Computed values

compound; space group; functional; Pu-projected spin moment magnitude from a calculation with spin-orbit coupling [Bohr magnetons]; spin contribution to the total magnetic moment with SOC [μB per formula unit]
Cs₃Ca₂PuCl₉; P3̄m1; r2SCAN+U; 5.29; 5.86